Calculated properties

Within r²SCAN, NiSi (MnP-type), (110) twin boundary, Si on Ni site (1 antisite/0.68 nm²) (remark: not checked against measurements) is found to have an impurity segregation energy at the most favourable site with respect to a substitutional lattice site in bulk NiSi (negative = exothermic) of -0.44 eV.